First-principles data

PET-OMAD-S (machine-learned potential) run on SnSb2S2Te2, 2D sheet, isotropic in-plane strain of +0.5% finished: energy relative to the unstrained cell = 0.170 meV/atom, mean in-plane stress, positive in tension = 0.260 N/m
DFT (LDA) run on Cd3F2Br2Cl2 in Fmmm, -1% uniaxial strain along [001] finished: energy relative to the unstrained cell = 0.523 meV/atom, uniaxial stress, positive in tension = -0.633 GPa
CHGNet 0.3.0 (machine-learned potential) run on PtNi2Al3 in Fmm2, -1.2% uniaxial strain along [100] finished: energy relative to the unstrained cell = 0.690 meV/atom, uniaxial stress, positive in tension = -1.567 GPa
DFT-r2SCAN run on monoclinic In2ScYN4 in Cm, no. 8, biaxially strained by -2% in the (100) plane finished: energy relative to the unstrained cell = 13.97 meV/atom, mean in-plane stress, positive in tension = -8.644 GPa
SevenNet-l3i5 (machine-learned potential) run on tetragonal Ta in P42/mnm, no. 136, -3% [001] uniaxial strain finished: energy relative to the unstrained cell = 6.038 meV/atom, uniaxial stress, positive in tension = -3.526 GPa
DFT-r2SCAN run on orthorhombic Sn3Pb3STe5 in Pmmm, no. 47, +1.5% strain along the [001] axis, no transverse cell relaxation finished: energy relative to the unstrained cell = 1.766 meV/atom, uniaxial stress, positive in tension = 1.167 GPa
CHGNet 0.3.0 (machine-learned potential) run on GeSi15 in Amm2, +1.5% biaxial strain in the (010) plane, other dimensions held finished: energy relative to the unstrained cell = 3.734 meV/atom, mean in-plane stress, positive in tension = 1.899 GPa
DFT (LDA) run on rock-salt SnTe in Fm-3m, +1% biaxial strain in the (001) plane finished: energy relative to the unstrained cell = 2.665 meV/atom, mean in-plane stress, positive in tension = 1.386 GPa
SevenNet-l3i5 (machine-learned potential) run on wurtzite AlN in P63mc, +1.5% biaxial strain in the (0001) plane, other dimensions held finished: energy relative to the unstrained cell = 7.283 meV/atom, mean in-plane stress, positive in tension = 7.091 GPa
DFT-PBEsol run on CuGaW2O8 in P2, +1.5% biaxial strain in the (001) plane finished: energy relative to the unstrained cell = 3.711 meV/atom, mean in-plane stress, positive in tension = 3.612 GPa
MACE-MPA-0 (machine-learned potential) run on GeSi5N8 in Pm, -1.5% biaxial strain in the (100) plane finished: energy relative to the unstrained cell = 6.965 meV/atom, mean in-plane stress, positive in tension = -6.975 GPa
DFT-PBE run on rhombohedral AlGaIn2O6 in R3, no. 146, biaxially strained by +1.6% in the (0001) plane finished: energy relative to the unstrained cell = 6.764 meV/atom, mean in-plane stress, positive in tension = 6.192 GPa
MACE-MPA-0 (machine-learned potential) run on cubic TiZrSrBaO6 in F-43m, no. 216, biaxially strained by +1% in the (001) plane finished: energy relative to the unstrained cell = 2.652 meV/atom, mean in-plane stress, positive in tension = 3.002 GPa
DFT-r2SCAN run on tetragonal Ti2SrBaO6 in P4mm, no. 99, biaxially strained by +1.6% in the (001) plane finished: energy relative to the unstrained cell = 6.275 meV/atom, mean in-plane stress, positive in tension = 4.985 GPa
SevenNet-l3i5 (machine-learned potential) run on hexagonal-diamond Ge in P63/mmc, +1.5% biaxial strain in the (0001) plane finished: energy relative to the unstrained cell = 3.207 meV/atom, mean in-plane stress, positive in tension = 1.394 GPa
DFT-PBEsol run on Zn2InAlO5 in P63/mmc, +2% biaxial strain in the (0001) plane, other dimensions held finished: energy relative to the unstrained cell = 10.11 meV/atom, mean in-plane stress, positive in tension = 6.792 GPa
MACE-MPA-0 (machine-learned potential) run on Cd4HfSnO8 in P2/m, +0.5% biaxial strain in the (010) plane finished: energy relative to the unstrained cell = 0.529 meV/atom, mean in-plane stress, positive in tension = 1.265 GPa
PET-OMat-S (machine-learned potential) run on Cd2ZnSe3 in I-4m2, +1% biaxial strain in the (001) plane finished: energy relative to the unstrained cell = 0.856 meV/atom, mean in-plane stress, positive in tension = 0.484 GPa
DFT (LDA) run on 2H-WSSe in P63mc, no. 186, +4.5% shear, axes [1-100] and [11-20] finished: energy relative to the unstrained cell = 10.88 meV/atom, shear stress = 4.232 GPa
DFT (LDA) run on SnGe3Se4 in Pm, +1% uniaxial strain along [100] finished: energy relative to the unstrained cell = 0.204 meV/atom, uniaxial stress, positive in tension = 0.272 GPa
EAM (force field) run on monoclinic NiPtCo2 in C2/m, no. 12, biaxially strained by +2.4% in the (001) plane finished: energy relative to the unstrained cell = 6.896 meV/atom, mean in-plane stress, positive in tension = 3.667 GPa
SevenNet-0 (machine-learned potential) run on monoclinic Ti2Zr3N5 in C2/m, no. 12, biaxially strained by -1.5% in the (100) plane finished: energy relative to the unstrained cell = 8.616 meV/atom, mean in-plane stress, positive in tension = -8.307 GPa
CHGNet 0.3.0 (machine-learned potential) run on CoSe in P63/mmc, +1.5% uniaxial strain along [0001], other dimensions held (remark: doubtful: it relaxed to a cell whose proportions differ from the given one's by over 8%) finished: energy relative to the unstrained cell = 1.943 meV/atom, uniaxial stress, positive in tension = 1.842 GPa
DFT-r2SCAN run on tetragonal Sn3PbBa2O9 in P4/mmm, no. 123, +1% [100] uniaxial strain finished: energy relative to the unstrained cell = 0.932 meV/atom, uniaxial stress, positive in tension = 2.372 GPa